At the DFT-r2SCAN level, AuScY2N [P4/mmm] shows an electric field gradient (EFG) V_zz at yttrium nuclei of -10.3 ×10²¹ V/m², a (V_xx − V_yy)/V_zz at the Y site of 0.05, an electric field gradient (EFG) V_zz at scandium nuclei of -11.9 ×10²¹ V/m², a (V_xx − V_yy)/V_zz at the Sc site of 0.00, a magnitude of C_Q(Sc) of 63.4 MHz and a highest Sc NQR frequency of 13.6 MHz. According to r2SCAN+rVV10, In4GeSb2Po [I-42m] has an absorption cross section per unit volume of a small sphere in water from 400 to 700 nm of 9.9 μm²/μm³ and an absorption cross section per unit volume of a small sphere in water from 700 to 1350 nm of 2.0 μm²/μm³. According to DFT-r2SCAN, Co3ScSi7 [R-3c] has a mean interband ε″ (800–2500 nm) of 19. At the DFT-r2SCAN level, MoO2(TeO3) [Cc] shows a Mo 4d orbital occupancy per atom of 3.4, an occupied Mo 4d band centre relative to the VBM of -4.42 eV, a Te 5s orbital occupancy per atom of 1.4, an occupied Te 5s band centre relative to the VBM of -7.66 eV, a Te 5p orbital occupancy per atom of 1.8 and an occupied Te 5p band centre relative to the VBM of -4.28 eV. According to DFT-r2SCAN, CeBaTl2F8 [Pmmm] has a m_e* along a of 8.2 m0. According to DFT-r2SCAN, orthorhombic SnCa2 has a formation enthalpy of -0.77 eV per atom. According to DFT-r2SCAN, Pd3Mg [P6_3/mmc] has a bare plasma frequency ω_pl of 4.61 eV, a Fermi-surface rms average of v_F of 3.16 ×10⁵ m/s, a ρ_0 × λ of 9.31 ×10⁻¹⁶ Ω m², a smallest intraband plasma frequency of 3.85 eV, a plasma frequency along the direction where it is highest of 4.94 eV and a ρλ product along the best axis of 8.84 ×10⁻¹⁶ Ω m². According to DFT-r2SCAN, GaPtIrMn [I-4m2] has an electric field gradient (EFG) V_zz at manganese nuclei of -2.09 ×10²¹ V/m², a (V_xx − V_yy)/V_zz at the Mn site of 0.00, a magnitude of C_Q(Mn) of 16.7 MHz, a highest Mn NQR frequency of 5.00 MHz, an electric field gradient (EFG) V_zz at gallium nuclei of -0.49 ×10²¹ V/m² and a (V_xx − V_yy)/V_zz at the Ga site of 0.00. At the r2SCAN+rVV10 level, Tl2Rb2Cl5 [Ima2] shows a ⟨V_Bader⟩(Rb) of 29.9 Å³, a ⟨V_Bader⟩(Tl) of 28.6 Å³ and a ⟨V_Bader⟩(Cl) of 35.3 Å³. According to r2SCAN+U, Pt2NiO6 [P-31m] has a Ni-projected spin moment magnitude from a calculation with spin-orbit coupling of 1.73 Bohr magnetons, a Pt-projected spin moment magnitude from a calculation with spin-orbit coupling of 0.23 Bohr magnetons, an O-projected spin moment magnitude from a calculation with spin-orbit coupling of 0.23 Bohr magnetons and a spin contribution to the total magnetic moment with SOC of 3.82 μB per formula unit. According to DFT-r2SCAN, Ru3Co3Y2B4 [P2/m] has an orbital-resolved DOS at E_F for Y 4d (eV⁻¹ per Y atom) of 0.34, an orbital-resolved DOS at E_F for Co 3d (eV⁻¹ per Co atom) of 0.60, an orbital-resolved DOS at E_F for Ru 4d (eV⁻¹ per Ru atom) of 0.56 and an orbital-resolved DOS at E_F for B 2p (eV⁻¹ per B atom) of 0.19. According to DFT-r2SCAN, AlAg2Sc8 [C2/m] has a ρλ product along the least favorable axis of 34.3 ×10⁻¹⁶ Ω m². According to DFT-r2SCAN, AlMg2Ca8 [Imm2] has a formation enthalpy of -0.05 eV per atom. At the r2SCAN+rVV10 level, AgPbZnCl5 [C2/c] shows an electric field gradient (EFG) V_zz at silver nuclei of 9.56 ×10²¹ V/m², a (V_xx − V_yy)/V_zz at the Ag site of 0.99, an electric field gradient (EFG) V_zz at lead nuclei of 13.1 ×10²¹ V/m², a (V_xx − V_yy)/V_zz at the Pb site of 0.64, an electric field gradient (EFG) V_zz at zinc nuclei of 1.94 ×10²¹ V/m² and a (V_xx − V_yy)/V_zz at the Zn site of 0.01. According to DFT-r2SCAN, GaAgCoLa2 [P2_1/m] has an average volume per atom of 24.5 A^3/atom. At the r2SCAN+rVV10 level, Li3Sr2HgSb4 [P-4m2] shows a real part of the dielectric function at 633 nm of 6.8 and an imaginary part of the relative permittivity at 633 nm of 7.3.